First-principles data

r2SCAN meta-GGA predicts that Ni-site Ru at the (110) twin boundary in NiSi (MnP structure type) (solute coverage of one atom per 0.68 nm²) (remark: not checked against measurements) has a ΔE_seg for the lowest-energy segregation site, bulk NiSi substitutional reference (negative = attractive) of -0.13 eV.